Calculations on BaCeNCl3 (space group Ima2, No. 46) (+3.6% biaxial strain in the (001) plane) with DFT-PBE yield a d_max from N to its first coordination shell of 2.099 angstrom and an ε⊥ (normal to the (001) plane) of 0.085 %. With DFT-PBE, we obtain for Hf2ZrTiN4 (space group Pmm2, No. 25) a d_max from N to its first coordination shell of 2.311 angstrom. Calculations on InB7N8 (space group Amm2) (at 2 GPa) with rev-vdW-DF2 yield a d_max from N to its first coordination shell of 1.571 angstrom and a ΔV/V0 of -4.607 %. Calculations on CrW3C2N2 (space group Fmm2, No. 42) with DFT-PBEsol yield a d_max from N to its first coordination shell of 2.196 angstrom. With DFT-PBE, we obtain for YGaAlN3 (space group P2_1, No. 4) (+0.8% uniaxial strain along [010]) a d_max from N to its first coordination shell of 2.023 angstrom and an average strain perpendicular to the loading direction of -0.221 %. With DFT-PBEsol, we obtain for Ge3Si3N8 (space group C2, No. 5) (+1.6% biaxial strain in the (001) plane) a d_max from N to its first coordination shell of 1.879 angstrom and an ε⊥ (normal to the (001) plane) of -0.952 %. With DFT-PBEsol, we obtain for GeSi5N8 (space group Pm) (+3% biaxial strain in the (001) plane) a d_max from N to its first coordination shell of 1.855 angstrom and an ε⊥ (normal to the (001) plane) of -2.260 %. With DFT-PBEsol, we obtain for Ta3Nb5N8 (space group Pm, No. 6) (at 4 GPa) a d_max from N to its first coordination shell of 2.206 angstrom and a ΔV/V0 of -1.114 %. Calculations on ZrMo5N6 (space group C2/m, No. 12) (-0.8% biaxial strain in the (001) plane) with DFT-r2SCAN yield a d_max from N to its first coordination shell of 2.272 angstrom and an ε⊥ (normal to the (001) plane) of 0.458 %. With DFT-PBEsol, we obtain for CrMoN2 (space group Pmm2, No. 25) a d_max from N to its first coordination shell of 2.117 angstrom. Calculations on GaAl3N4 (space group Cm) (-0.75% biaxial strain in the (001) plane) with DFT-PBEsol yield a d_max from N to its first coordination shell of 1.946 angstrom and an ε⊥ (normal to the (001) plane) of 0.533 %. With DFT-r2SCAN, we obtain for NbMo3N4 (space group P2/m, No. 10) (-1.5% uniaxial strain along [001]) a d_max from N to its first coordination shell of 2.192 angstrom and an average strain perpendicular to the loading direction of 0.415 %.